First-principles data

Calculations on monoclinic (P21/c) ZrO2 with Gd on 6.25% of the cation sites and compensating vacancies on 1.56% of the O sites (clamped to the polar phase's (001) plane at +3% biaxial strain, in its own lowest orientation, one quasi-random Zr30Gd2O63 cell) with DFT (PBEsol) (remark: not checked against measurements) yield a relative energy (polar Pca2_1 film = 0) of -103.5 meV per formula unit.
Calculations on P21/c HfO2 with 3.12% of the cations replaced by Ca, charge-balanced by O vacancies at 1.56% site concentration (polar-phase (111) in-plane lattice, ε_∥ = -1%, this phase in its lowest-energy epitaxial orientation, single quasirandom Hf31CaO63 supercell) with r2SCAN meta-GGA (remark: not checked against measurements; the monoclinic phase is strongly distorted) yield a relative energy (polar Pca2_1 film = 0) of 15.8 meV per formula unit.
With HSE06 on r2SCAN+rVV10 geometries, we obtain for titanium-doped tetragonal-phase HfO2 (P42/nmc), doping level 6.25% of cation sites (polar-phase (001) in-plane lattice, ε_∥ = -1%, this phase in its lowest-energy epitaxial orientation, single quasirandom Hf30Ti2O64 supercell) (remark: the same calculation in r2SCAN+rVV10 missed its lab check; the tetragonal cell is distorted, and is tetragonal only on average) a relative energy (polar Pca2_1 film = 0) of 49.1 meV per formula unit.
With HSE06 on r2SCAN+rVV10 geometries, we obtain for vacancy-compensated Mg-doped Pca2₁ Hf0.5Zr0.5O2, Mg on 3.12% of cation sites and vacancies on 1.56% of O sites (polar-phase (001) in-plane lattice, ε_∥ = 0%, this phase in its lowest-energy epitaxial orientation, single quasirandom Zr16Hf15MgO63 supercell) (remark: not checked against measurements) a relative energy (polar Pca2_1 film = 0) of 0.0 meV per formula unit.
With r2SCAN meta-GGA, we obtain for antipolar orthorhombic (Pbca) ZrO2 with Y on 6.25% of the cation sites and compensating vacancies on 1.56% of the O sites (clamped to the polar phase's (001) plane at -3% biaxial strain, in its own lowest orientation, one quasi-random Zr30Y2O63 cell) (remark: not checked against measurements) a relative energy (polar Pca2_1 film = 0) of -75.0 meV per formula unit.
With HSE06 on r2SCAN+rVV10 geometries, we obtain for Ba-doped antipolar orthorhombic Pbca HfO2 with 3.12% Ba on the cation sites and 1.56% charge-compensating O vacancies on the O sites (polar-phase (111) in-plane lattice, ε_∥ = +2%, this phase in its lowest-energy epitaxial orientation, single quasirandom Hf31BaO63 supercell) (remark: not checked against measurements) a relative energy (polar Pca2_1 film = 0) of -5.9 meV per formula unit.
With DFT (PBEsol), we obtain for monoclinic (P21/c) ZrO2 with Sr on 3.12% of the cation sites and compensating vacancies on 1.56% of the O sites (clamped to the polar phase's (001) plane at +1% biaxial strain, in its own lowest orientation, one quasi-random Zr31SrO63 cell) (remark: not checked against measurements) a relative energy (polar Pca2_1 film = 0) of -39.7 meV per formula unit.
With DFT (PBEsol), we obtain for Ce-doped polar orthorhombic HfO2 (Pca2₁) with Ce on 6.25% of cation sites (polar-phase (111) in-plane lattice, ε_∥ = 0%, this phase in its lowest-energy epitaxial orientation, single quasirandom Hf30Ce2O64 supercell) (remark: not checked against measurements) a relative energy (polar Pca2_1 film = 0) of 0.0 meV per formula unit.
Calculations on titanium-doped Hf0.5Zr0.5O2, monoclinic P21/c polymorph, 6.25% cation-site doping (polar-phase (001) in-plane lattice, ε_∥ = -2%, this phase in its lowest-energy epitaxial orientation, single quasirandom Hf15Zr15Ti2O64 supercell) with r2SCAN+rVV10 (remark: not checked against measurements) yield a relative energy (polar Pca2_1 film = 0) of -35.7 meV per formula unit.
With DFT-LDA, we obtain for vacancy-compensated Y-doped Pca2₁ Hf0.5Zr0.5O2, Y on 6.25% of cation sites and vacancies on 1.56% of O sites (polar-phase (001) in-plane lattice, ε_∥ = -3%, this phase in its lowest-energy epitaxial orientation, single quasirandom Hf15Zr15Y2O63 supercell) (remark: not checked against measurements) a relative energy (polar Pca2_1 film = 0) of -62.3 meV per formula unit.
With r2SCAN meta-GGA, we obtain for Sc-doped antipolar orthorhombic Pbca Hf0.5Zr0.5O2 with 6.25% Sc on the cation sites and 1.56% charge-compensating O vacancies on the O sites (polar-phase (111) in-plane lattice, ε_∥ = -1%, this phase in its lowest-energy epitaxial orientation, single quasirandom Hf15Zr15Sc2O63 supercell) (remark: not checked against measurements) a relative energy (polar Pca2_1 film = 0) of -12.8 meV per formula unit.
Calculations on tetragonal (P42/nmc) HfO2 with Sr on 3.12% of the cation sites and compensating vacancies on 1.56% of the O sites (clamped to the polar phase's (001) plane at -2% biaxial strain, in its own lowest orientation, one quasi-random Hf31SrO63 cell) with DFT-LDA (remark: the same calculation in r2SCAN+rVV10 missed its lab check; the tetragonal cell is distorted, and is tetragonal only on average) yield a relative energy (polar Pca2_1 film = 0) of 38.2 meV per formula unit.
Calculations on Ba-doped antipolar orthorhombic Pbca ZrO2 with 3.12% Ba on the cation sites and 1.56% charge-compensating O vacancies on the O sites (polar-phase (001) in-plane lattice, ε_∥ = -3%, this phase in its lowest-energy epitaxial orientation, single quasirandom Zr31BaO63 supercell) with HSE06 on r2SCAN+rVV10 geometries (remark: not checked against measurements) yield a relative energy (polar Pca2_1 film = 0) of -74.7 meV per formula unit.
Calculations on P21/c HfO2 with 3.12% of the cations replaced by Mg, charge-balanced by O vacancies at 1.56% site concentration (polar-phase (111) in-plane lattice, ε_∥ = +2%, this phase in its lowest-energy epitaxial orientation, single quasirandom Hf31MgO63 supercell) with DFT (PBEsol) (remark: not checked against measurements) yield a relative energy (polar Pca2_1 film = 0) of -20.0 meV per formula unit.
With r2SCAN meta-GGA, we obtain for vacancy-compensated La-doped Pca2₁ Hf0.5Zr0.5O2, La on 6.25% of cation sites and vacancies on 1.56% of O sites (polar-phase (001) in-plane lattice, ε_∥ = -3%, this phase in its lowest-energy epitaxial orientation, single quasirandom Hf15Zr15La2O63 supercell) (remark: not checked against measurements) a relative energy (polar Pca2_1 film = 0) of -54.7 meV per formula unit.
With r2SCAN+rVV10, we obtain for titanium-doped tetragonal-phase ZrO2 (P42/nmc), doping level 6.25% of cation sites (polar-phase (001) in-plane lattice, ε_∥ = -1%, this phase in its lowest-energy epitaxial orientation, single quasirandom Zr30Ti2O64 supercell) (remark: this method missed its lab check) a relative energy (polar Pca2_1 film = 0) of 19.3 meV per formula unit.
Calculations on tetragonal (P42/nmc) ZrO2 with Sc on 6.25% of the cation sites and compensating vacancies on 1.56% of the O sites (clamped to the polar phase's (111) plane at +1% biaxial strain, in its own lowest orientation, one quasi-random Zr30Sc2O63 cell) with r2SCAN+rVV10 (remark: this method missed its lab check) yield a relative energy (polar Pca2_1 film = 0) of 11.6 meV per formula unit.
With r2SCAN meta-GGA, we obtain for cerium-doped Hf0.5Zr0.5O2, monoclinic P21/c polymorph, 6.25% cation-site doping (polar-phase (111) in-plane lattice, ε_∥ = +3%, this phase in its lowest-energy epitaxial orientation, single quasirandom Hf15Zr15Ce2O64 supercell) (remark: not checked against measurements) a relative energy (polar Pca2_1 film = 0) of -44.1 meV per formula unit.
With DFT-LDA, we obtain for tetragonal (P42/nmc) Hf0.5Zr0.5O2 with Ga on 6.25% of the cation sites and compensating vacancies on 1.56% of the O sites (clamped to the polar phase's (001) plane at -3% biaxial strain, in its own lowest orientation, one quasi-random Hf15Zr15Ga2O63 cell) (remark: the same calculation in r2SCAN+rVV10 missed its lab check) a relative energy (polar Pca2_1 film = 0) of -33.9 meV per formula unit.
With r2SCAN meta-GGA, we obtain for tetragonal (P42/nmc) Hf0.5Zr0.5O2 with Ge on 6.25% of the cation sites (clamped to the polar phase's (111) plane at +1% biaxial strain, in its own lowest orientation, one quasi-random Hf15Zr15Ge2O64 cell) (remark: the same calculation in r2SCAN+rVV10 missed its lab check; the tetragonal cell is distorted, and is tetragonal only on average) a relative energy (polar Pca2_1 film = 0) of 1.8 meV per formula unit.
With r2SCAN+rVV10, we obtain for vacancy-compensated Ca-doped Pca2₁ ZrO2, Ca on 3.12% of cation sites and vacancies on 1.56% of O sites (polar-phase (111) in-plane lattice, ε_∥ = 0%, this phase in its lowest-energy epitaxial orientation, single quasirandom Zr31CaO63 supercell) (remark: not checked against measurements) a relative energy (polar Pca2_1 film = 0) of 0.0 meV per formula unit.
Calculations on the polar o-phase of ZrO2 (Pca2₁) (epitaxially strained to the (111) plane of the polar phase at +1% biaxial strain, in its own lowest-energy orientation) with DFT-LDA (remark: not checked against measurements) yield a relative energy (polar Pca2_1 film = 0) of 0.0 meV per formula unit.
Calculations on silicon-doped tetragonal-phase HfO2 (P42/nmc), doping level 6.25% of cation sites (polar-phase (111) in-plane lattice, ε_∥ = -2%, this phase in its lowest-energy epitaxial orientation, single quasirandom Hf30Si2O64 supercell) with DFT (PBEsol) (remark: the same calculation in r2SCAN+rVV10 missed its lab check; the tetragonal cell is distorted, and is tetragonal only on average) yield a relative energy (polar Pca2_1 film = 0) of -53.9 meV per formula unit.
Calculations on monoclinic Hf0.5Zr0.5O2 (P21/c) (polar-phase (111) in-plane lattice, ε_∥ = -1%, this phase in its lowest-energy epitaxial orientation, single quasirandom Hf16Zr16O64 supercell) with DFT-LDA (remark: not checked against measurements; the monoclinic phase is strongly distorted) yield a relative energy (polar Pca2_1 film = 0) of 41.0 meV per formula unit.